Calculated properties

- F2 adsorbate on non-crystalline SiO2 with an areal density of 4.1 OH groups per nm², 0.69 intact molecules per nm²: r2SCAN+rVV10 (remark: one small patch, and a learned potential made the glass; the surface is metastable, as it has a lower form; at best metastable, as a reacted form is lower in r2SCAN+rVV10) net QTAIM charge of the adsorbate -0.22 e, vacuum level shift ΔE_vac due to adsorption 0.20 eV
- tetragonal (P42/nmc) ZrO2 supercell with 12.5 Y atoms per 100 cation sites and 3.12 compensating vacancies per 100 O sites, with the dopants filling consecutive cation planes stacked along [001] of the polar phase, Zr28Y4O62 supercell, cell shape and volume relaxed to zero stress: DFT-r2SCAN (remark: the tetragonal cell is distorted, and is tetragonal only on average; the cell is held, and may deform if free) orientationally averaged ε_∞ 4.90
- gas-phase ion-pair formation e⁻ + MeN=CH2 → CH3NCH⁺ + H⁻ + e⁻, parent molecule: N-methylmethanimine: CCSD(T)//ωB97X-D3(BJ) (remark: not checked against measurements) thermodynamic threshold energy at 0 K 9.63 eV
- Pt(111) at a terrace loading of 5.6 Cl/nm², etch step *PtCl2 + *Cl → PtCl3(g) (the Pt is an adatom, and takes Cl from the terrace), surface unit cell of 1.07 nm²: transition-state theory on rev-vdW-DF2//r2SCAN+rVV10 (remark: not checked against measurements; its electronic state is in doubt; the products lie above the transition state) log10 of the first-order rate constant k (s⁻¹) for crossing the barrier at 25 °C 5.2, log10 of the first-order rate constant k (s⁻¹) for crossing the barrier at 250 °C 8.3, log10 of the first-order rate constant k (s⁻¹) for crossing the barrier at 600 °C 9.9
- cassiterite (tin(IV) oxide), substitutional vanadium on the Sn site, direction-averaged, defect charge +1, carrier-phonon scattering not included: r2SCAN + T-matrix and Boltzmann transport (remark: this method missed its lab check on dopants that give free carriers; the defect's scattering is probably a little low; the change in the bonds probably reaches beyond the atoms calculated) defect concentration n_d that lowers κ_L by 10% at 300 K 3.3e+19 cm^-3, defect concentration n_d that lowers κ_L by 50% at 300 K 5.1e+20 cm^-3
- Si(100)-p(2×2) (clean, buckled dimers), surface Si atom (bonded to 3 Si, and to Ti of the adsorbate; 0.1 Å below the adsorbate-free surface's top heavy atom; one of 2 alike) beside intact adsorbed Ti(NMe2)4, surface coverage 0.85 nm⁻²: PBEsol ΔSCF on r2SCAN+rVV10 geometries (remark: its lab check passed, but had no case like this; partly dissociated, with a bond stretched by over 18%) binding energy E_b of the silicon 2p3/2 level with respect to the vacuum level of the surface without adsorbates (calibrated to one measured line) 103.82 eV, Si 2p3/2 relative binding energy (substrate line set to zero) -0.52 eV
- fluorine substituting for oxygen in amorphous InGaZnO4 with a low density of 5.24 g/cm³, on a host O site, original nearest neighbours Zn (1.86 Å), Zn (1.89 Å) and In (2.05 Å): HISS (remark: a learned potential made the glass; not checked against measurements; one site in one model) ΔE_rxn of O vacancy filling (½F2 reference, charge 0 → +1, E_F = E_C, negative when favored) -4.12 eV, ΔE_rxn of O vacancy filling (½F2 reference, charge +2 → +1, E_F = E_C, negative when favored) -5.49 eV
- bare NiAl(110), surface Al atom (bonded to 6 Ni and 3 Al, and to O of the adsorbate; level with the adsorbate-free surface's top heavy atom; one of 2 alike) beside reacted acetic acid (split into C2H3O (on Al and Ni) and OH (on Al and Ni)), coverage 1.08 per nm²: PBEsol ΔSCF on r2SCAN+rVV10 geometries (remark: its lab check passed, but had no case like this; its calibration, in a metal, may not carry over; other products may be lower) BE(Al 2p3/2) relative to the Fermi edge with single-line experimental calibration 72.85 eV
- Ru(0001), with a full layer of H in fcc hollows, N atom (bonded to 2 C) of intact adsorbed 1,2,4-triazole, coverage 0.99 per nm²: r2SCAN ΔSCF on r2SCAN+rVV10 geometries (remark: not checked against measurements) initial-state part of the N 1s shift (relative to N bonded to 2 C in gaseous triazole, after adding the adsorbate-free surface's work function) 1.12 eV
- amorphous Si3N4 with 4.3 NH2 and 4.3 NH per 100 Å² of surface, reaction [C2H3O2]* + HfCl4 → Cl* + [C2H3O2]HfCl3 at a full inhibitor layer of acetic acid (bound by AcOH + NH2* → C2H3O2* + NH3; 4.3 per nm²), less one molecule per cell,, 1.16 nm² supercell, gas pressure 10 Pa: transition-state theory on ωB97M-V//r2SCAN+rVV10 (remark: not checked against measurements; its edge-sharing tetrahedra may be unusually reactive; one patch of a glass that a learned potential made; the slab has a lower form; with estimated vibrations) log10 of the net rate per site in s⁻¹ at 150 °C, for this reaction in the absence of competing ones -15.6, log10 of the net rate per site in s⁻¹ at 250 °C, for this reaction in the absence of competing ones -10.1, log10 of the net rate per site in s⁻¹ at 350 °C, for this reaction in the absence of competing ones -6.4
- the aqueous cleavage of the Si-Si bond of SiH2(OH)-SiH(SiH3)2 (a cluster model of silicon) by HF2⁻, 3 further explicit waters, etchant at 1 mol/L, associative path: ωB97M-V/C-PCM//B3LYP-D4 (remark: this method missed its lab check) Δ‡G at 25 °C (greatest increase from the reactants or any preceding local minimum) 54.2 kJ/mol, log10(k_Eyring/s⁻¹) per bond at 25 °C with 1 mol/L etchant 3.3
- amorphous ternary oxide containing indium and gallium in a mole ratio of 1 to 5, O atom (bonded to 3 Ga at 1.84 to 1.97 Å), defect-free quenched configuration #2: DFT-r2SCAN (remark: such values missed their lab check; a learned potential made the glass) ¹⁷O quadrupolar coupling constant C_Q 5.10 MHz, EFG asymmetry parameter η 0.53
- extra Cs atom in amorphous fluorosilicate glass (SiOF) with 7% F, +1 charge state, average over supercells: DFT-r2SCAN (remark: not checked against measurements; the glass is a bond-switching model) diffusion barrier for 10 Å of travel starting at the global-minimum site 1.78 eV
- isolated neutral Xe–Pb atom pair, lowest state found, referenced to the free atoms: scalar-relativistic PBE0 (remark: not checked against measurements; lacks spin-orbit coupling, which matters here) energy relative to the separated atoms at R = 2 Å 9.988 eV, energy relative to the separated atoms at R = 2.2 Å 4.908 eV, energy relative to the separated atoms at R = 2.4 Å 2.299 eV, energy relative to the separated atoms at R = 2.6 Å 0.981 eV, energy relative to the separated atoms at R = 2.8 Å 0.341 eV, energy relative to the separated atoms at R = 3 Å 0.052 eV
- oxygen transfer from adsorbed MoO2 to the Si-terminated (10-11) surface of hexagonal MoSi2 to form adsorbed MoO: rev-vdW-DF2 (remark: this method missed its lab check) forward barrier E_a,fwd, referenced to the adsorbed reactant 0.90 eV
- Ba-doped m-HfO2 (P21/c), 3.12 cat% Ba, with 1.56% compensating O vacancies, epitaxially strained to the (001) plane of the polar phase at -1% biaxial strain, in its own lowest-energy orientation, single Hf31BaO63 SQS: r2SCAN+rVV10 (remark: not checked against measurements) direction-averaged clamped-strain static permittivity 17.1, ε_⊥ at constant strain (long axis ∥ film normal, twofold axis in the film plane) 15.0, orientationally averaged ε_∞ 4.60, minimum principal value of the static relative permittivity tensor at fixed strain 14.4, middle eigenvalue of the static dielectric tensor at fixed strain 18.4, maximum principal static dielectric constant, strain-clamped 18.6
- gas-phase dissociative ionization e⁻ + AlH2Me → AlH2 + CH3⁺ + 2 e⁻: ωB97M-V//ωB97X-D3(BJ) (remark: not checked against measurements) thermodynamic threshold energy at 0 K 13.33 eV
- W(110) (clean surface), MoCl5 adsorbed on a full inhibitor layer of 1,2-ethanedithiol (bound by ethanedithiol → C2H4* + 2 S* + H2; 2.0 per nm²), less one molecule per cell,, 1.48 nm² surface unit cell: transition-state theory on optB88-vdW//r2SCAN+rVV10 (remark: not checked against measurements; the inhibitors move aside, over an unknown barrier; with estimated vibrations) activation energy for molecular desorption from the Arrhenius equation at 400 °C 4.91 eV, 250 °C rate constant for desorption as the intact molecule, as log10(k/s⁻¹) -28.7, 400 °C rate constant for desorption as the intact molecule, as log10(k/s⁻¹) -18.1, 550 °C rate constant for desorption as the intact molecule, as log10(k/s⁻¹) -11.4
- amorphous multicomponent oxide with In, Ga and Zn cations in a mole ratio of 1:1:2, O atom (bonded to 2 In and 2 Zn; 3.53 Å from the defect) at an O vacancy holding two H (charge +2; as one H on metal and a hydroxyl; the missing O was bonded to 1 In and 3 Zn; nearest metals Zn at 2.0 Å, Zn at 2.0 Å, In at 2.1 Å, Zn at 2.4 Å and Zn at 3.6 Å): DFT-r2SCAN (remark: not checked against measurements; a learned potential made the glass; without the cell's charged background, about 0.2 eV higher per unit of positive charge; with the core hole its sign may differ) O 1s binding energy shift in the initial-state approximation, relative to the O mean in the pristine film -0.09 eV, initial-state O 1s core-level shift (CLS) from the same atom's binding energy in the pristine structure 0.09 eV
- F/a-Al2O3 at 7.2 F atoms nm⁻², C atom (in C2H6In; bonded to 3 H and In; one of 2 alike) of reacted InMe3 (split into C2H6In (on F) and CH3 (on Al)), surface coverage 0.90 nm⁻²: PBEsol ΔSCF on r2SCAN+rVV10 geometries (remark: its lab check passed, but had no case like this; one small patch, and a learned potential made the glass; the surface is metastable, as it has a lower form; other products may be lower) binding energy E_b of the carbon 1s level with respect to the vacuum level of the surface without adsorbates (calibrated to one measured line) 291.07 eV
- gas-phase DI channel e⁻ + CFBrI → 2e⁻ + CBrI⁺ + F: CCSD(T)//ωB97X-D3(BJ) (remark: not checked against measurements) thermodynamic threshold energy at 0 K 12.63 eV
- gas-phase dissociative electron attachment e⁻ + Hacac → CH3C(O)CHC(CH2)OH + H⁻, parent molecule: acetylacetone (enol): r2SCAN-D4//ωB97X-D3(BJ) (remark: not checked against measurements) thermodynamic threshold energy at 0 K 3.00 eV
- reaction MoH2(EtCp)2(g) + 28/3 O3(g) → Mo(s) + 14 CO2(g) + 10 H2(g): optB88-vdW//rev-vdW-DF2 (remark: this method missed its lab check, putting depositions too far uphill) ΔE_rxn (electronic) -67.24 eV, Δ_rG at 200 °C, p_i = 1 bar for every gas -76.75 eV, Δ_rG at 300 °C, p_i = 1 bar for every gas -78.47 eV, Δ_rG at 400 °C, p_i = 1 bar for every gas -80.20 eV
- electron-induced loss of a singly charged hydrogen cation from gas-phase N2H2 leaving neutral N2H and 2 free electrons, parent molecule: diazene: PBE0-D3(BJ)//ωB97X-D3(BJ) thermodynamic threshold energy at 0 K 16.14 eV
- amorphous HfO2 with 6.7 OH per 100 Å² of surface, reaction C6H9* + H* → BuCCH at a full inhibitor layer of 1-hexyne (bound by BuCCH + OH* → C6H9* + H2O; 5.0 per nm²), 1.19 nm² surface unit cell: transition-state theory on rev-vdW-DF2//r2SCAN+rVV10 (remark: r2SCAN+rVV10 missed its lab check on layers' densities and losses; one patch of a glass that a learned potential made; the reference surface relaxed to a lower form) k_B T² d ln k_fwd/dT at 250 °C 0.50 eV, log10(k_f/s⁻¹) at 250 °C 8.8, decadic logarithm of the reverse reaction rate constant, k in s⁻¹, at 250 °C 6.1
- HgTl in Pm-3m, cubic, r2SCAN-relaxed structure: DFT-HSE06 v_F (Fermi-surface average) 13.6 ×10⁵ m/s
- tetragonal (P42/nmc) HfO2 with La on 3.12% of the cation sites, Sc on 3.12% of the cation sites and compensating vacancies on 1.56% of the O sites, stress-free, one quasi-random Hf30LaScO63 cell: r2SCAN+rVV10 (remark: this method missed its lab check; the tetragonal cell is distorted, and is tetragonal only on average) direction-averaged clamped-strain static permittivity 29.8, minimum principal value of the static relative permittivity tensor at fixed strain 23.2, middle eigenvalue of the static dielectric tensor at fixed strain 31.2, maximum principal static dielectric constant, strain-clamped 35.1
- SiC in F-43m, recoiling C atom, bonded to 4 Si, 184-atom cell at 0 K, kicked along [1 0.08 0.09], 55° from pointing at a bonded neighbour, on a line that passes 0.5 Å from the C atom 4.3 Å ahead: r2SCAN molecular dynamics (remark: not checked against measurements) TDE for any surviving defect 21.6 eV, displacement threshold T_d for generating any Frenkel pair 21.6 eV
- amorphous Ga-Zn oxide (Ga:Zn = 1:5), Zn atom (bonded to 5 O at 2.03 to 2.09 Å), defect-free, quenched sample 2: HSE06 on r2SCAN geometries (remark: such values missed their lab check; a learned potential made the glass; the sign means little, as η is near 1) ⁶⁷Zn quadrupolar coupling constant C_Q 10.9 MHz
- wurtzite AlN with Zn on 16.7% of the cation sites and Ti on 16.7% of the cation sites, (0001) film at -3% biaxial strain, one quasi-random Al32Zn8Ti8N48 cell, single domain: DFT-r2SCAN (remark: the same calculation in r2SCAN+rVV10 missed its lab check) clamped-film piezoelectric coefficient d33,f along the film normal 2.14 pm/V
- an antiparallel bilayer of HfSe2 on GaSe in AbbA BaC stacking, sites lettered from the bottom, anions in capitals, strained to a common lattice: HSE06 on r2SCAN+rVV10 geometries (remark: not checked against measurements) calculated energy band gap 1.3 eV
- elemental rhodium, v_Rh–Ru_Rh complex, lowest-energy state along the hop path: DFT-PBEsol (remark: a rival form or path lies close; this method missed its lab check) one third of the trace of the isotropic elastic dipole tensor, Tr(P)/3 (positive if the defect expands the lattice) -9.2 eV